First-principles data

When Mn_Ga at the (111) CTB in cubic AsGa (F-43m) (rotation twin, q = -1) is calculated with r2SCAN (VASP) (remark: not checked against measurements; uncertain by about 0.005 eV from the potential step across the fault), the dopant segregation energy at the site closest to the fault plane, taken from the side of the polar fault with the lower dopant energy, negative values meaning segregation is favored is -0.021 eV.

We ran BEEF-vdW on rescaled rev-vdW-DF2 geometries on the Ir_Ni defect 1.4 Å beneath the Al-terminated (100) surface of NiAl (remark: the same calculation in rev-vdW-DF2 missed its lab check on pure metals) and found that its energy change on moving the impurity to this site from an equivalent site 4.3 Å below the surface is -0.14 eV.

We ran PBEsol on r2SCAN geometries on cobalt interstitial at an intrinsic-type stacking fault with (111) fault plane in cubic Ge (Fd-3m) (q = +1) (remark: not checked against measurements) and found that its defect–fault interaction energy at the energetically preferred fault site, negative if attractive is -0.312 eV.

We ran PBEsol on r2SCAN geometries on arsenic on an osmium site at an I2-type (0001) stacking fault in hexagonal Os (P63/mmc) (remark: not checked against measurements; the reference site may not be converged) and found that its E_seg at the site nearest the fault plane, negative for binding is -0.717 eV.

We ran RPBE on r2SCAN geometries on interstitial N at the coherent twin boundary on (112) in Nb (Im-3m) (after sliding sideways from the ideal structure) (remark: not checked against measurements; may be too low, as whole planes slid; may not be converged with the cell's size) and found that its defect–fault interaction energy at the energetically preferred fault site, negative if attractive is 0.089 eV.

We ran RPBE on r2SCAN geometries on copper on a hafnium site at an I2-type (0001) stacking fault in hexagonal Hf (P63/mmc) (remark: not checked against measurements) and found that its E_seg at the site nearest the fault plane, negative for binding is -0.130 eV and its E_seg at the most stable site near the fault, negative for binding is -0.133 eV.

When cobalt on a rhenium site at an I2-type (0001) stacking fault in hexagonal Re (P63/mmc) is calculated with RPBE on r2SCAN geometries (remark: not checked against measurements), the E_seg at the site nearest the fault plane, negative for binding is 0.120 eV and the E_seg at the most stable site near the fault, negative for binding is -0.001 eV.

We ran PBEsol on rescaled r2SCAN geometries (VASP) on Cu interstitial at the (0001) I2 stacking fault in hexagonal CdSe (P63mc) (q = +1) (remark: not checked against measurements; uncertain by about 0.01 eV from the potential step across the fault) and found that its minimum segregation energy over sites in the planar fault, for the side of the polar fault on which the defect has the lower energy, negative if bound to the fault is 0.000 eV.